With DFT-HSE06, we obtain for Al<sub>4</sub>B<sub>3</sub>P<sub>7</sub> (Imm2, no. 44) a calculated minimum direct energy gap of 1.661 eV.
Calculations on C<sub>6</sub>H<sub>4</sub>Br<sub>2</sub>S (P2<sub>1</sub>/c, no. 14) (pressure: 1.5 GPa) with RS-DDH yield a calculated minimum direct energy gap of 4.209 eV.
Calculations on Zr<sub>6</sub>MnNi (I4/mmm, no. 139) with MACE-MPA-0 (machine-learned potential) yield an atomic volume of 19.8 Å^3/atom.
Calculations on Cd<sub>2</sub>Hg<sub>2</sub>ZnSe<sub>3</sub>S<sub>2</sub> (Cm, no. 8) with DFT-HSE06 yield a calculated band-gap energy of 1.00 eV.
With MACE-MPA-0 (machine-learned potential), we obtain for Ba2ScTaO6 (P4/mmm) (remark: without LO-TO splitting) a highest phonon wavenumber at q = 0 (without LO–TO splitting) of 732 1/cm.
Calculations on monoclinic InGaAl8As4P6 (Pm, no. 6) (-0.75% biaxial strain in the (001) plane) with evGW@r2SCAN yield a calculated band-gap energy of 2.04 eV.
With PET-OMat-S (machine-learned potential), we obtain for Rb<sub>2</sub>CoF<sub>4</sub> (I4/mmm, no. 139) ([110] axis strained uniaxially by +2%) an atomic volume of 17.8 Å^3/atom.
Calculations on Hf2Ag2ZnF14 (C2/m) with r2SCAN50 yield a calculated minimum direct energy gap of 3.356 eV.
Calculations on C12H24N2Se2 (P-1) with HSE06+D3 yield an electron band mass of 2.96 m_e.
Calculations on Ba<sub>2</sub>BiNbO<sub>6</sub> (R3, no. 146) with r2SCAN+rVV10 yield a formation energy per atom of -2.70 eV per atom.
Calculations on Pd<sub>3</sub>CoPtNi<sub>7</sub> (Pmm2, no. 25) with PET-OMat-S (machine-learned potential) yield an atomic volume of 12.5 Å^3/atom.
With DFT-r2SCAN, we obtain for Ta<sub>2</sub>CrPd<sub>9</sub> (P4/mmm, no. 123) an atomic volume of 15.2 Å^3/atom.